crystal; symmetry; system; method; remark; maximum power factor per unit relaxation time (PF/τ) at 300 K [×10¹⁰ W/(m K² s)]; maximum power factor per unit relaxation time (PF/τ) at 600 K [×10¹⁰ W/(m K² s)]; maximum power factor per unit relaxation time (PF/τ) at 900 K [×10¹⁰ W/(m K² s)]
Pb2O3 (dilead trioxide); P21/c; hole carriers; HSE06 + spin-orbit coupling; -; 12; 22; 26
YBr3 (yttrium tribromide); R-3; conduction electrons; HSE06 + spin-orbit coupling; -; 25; 39; 45
Hg2CdS3; Cmc21; conduction electrons; HSE06 + spin-orbit coupling; -; 1.2; 3.4; 6.2
Ba2Ta2O7; C2/m; hole carriers; r²SCAN + spin-orbit coupling; -; 9.9; 13; 12
Ba(PF6)2 (barium hexafluorophosphate); P-4m2; hole carriers; r²SCAN + spin-orbit coupling; The holes are so heavy that they may hop rather than move in bands, which the calculation assumes; 8.9; 6.9; 5.4
ordered ZnSn0.5Si0.5As2; I-42m; conduction electrons; r²SCAN + spin-orbit coupling; The undoped crystal's own electrons and holes change the coefficient by 10 μV/K or more up to 10¹⁸ per cm³ at 600 K and up to 10¹⁹ at 900 K, and the second set's often at heavier doping and lower temperature too. Those values hang on the gap, and on giving electrons and holes the same relaxation time. r2SCAN usually makes a gap too narrow. HSE06 gives these bands a gap of 0.69 eV; 4.4; 17; 38
Ba4SrAu2O8; I4/mmm; hole carriers; r²SCAN + spin-orbit coupling; -; 9.5; 22; 27
RbYTe2; P63/mmc; hole carriers; HSE06 + spin-orbit coupling; -; 5.8; 11; 16